Calculated properties

Compound; Space group; Method; Net moment [μB per atom]
Ca2AgSn2; C2/m; r²SCAN; 0.0
Ca14HgZnO16; P4/mmm, tetragonal; HSE06; 0.0
monoclinic Ga2S3; -; HSE06; 0.0
Sr4FeO6; C2/c, monoclinic; r²SCAN; 0.0